formula; symmetry; functional; electrons per atom (filled shells, S 3p); band centre from the valence band top (filled shells, S 3p) [eV]
C13H18N4S; P-1, no. 2; r2SCAN+rVV10; 4.4; -1.08